First-principles data

SiMe2(NMe2)2 adsorbed on bare α-quartz SiO2(0001), closed by siloxane bridges, molecularly adsorbed at 0.70 per nm² by ωB97M-V//r²SCAN+rVV10 (remark: not checked against measurements) => adsorption energy, defined as E(adsorbate/surface) − E(surface) − E(free adsorbate) -0.58 eV